## MoO₂Cl₂ on bare (unpassivated) zincblende ZnS(110), coverage 0.82 per nm², intact
r2SCAN+rVV10 results
length of the shortest adsorbate-to-surface Mo-S bond: 2.67 angstrom
length of the shortest adsorbate-to-surface O-Zn bond: 2.18 angstrom
largest Δd(Mo-Cl) on adsorption: 0.060 angstrom
largest Δd(Mo-O) on adsorption: 0.037 angstrom